DFT results

AgYTe2 (P2/m)
functional: HSE06 hybrid DFT
theoretical band gap Eg: 1.43 eV